GaInLu2O6 (#164) by SevenNet-l3i5 (machine-learned potential) -> lowest zone-center optical phonon frequency (negative if imaginary) -90.48 cm^-1
Al4As2PSb (#38) by DFT (PBEsol) -> formation enthalpy -0.35 eV per atom